DFT results

At the r²SCAN level, BCoW (space group Pnma, orthorhombic) shows a G-modulus of 215 GPa and an elastic modulus (E) of 537 GPa.
At the HSE06 level, CdGe2Sb4Zn (space group I-4, tetragonal) shows a theoretical energy band gap of 0.25 eV.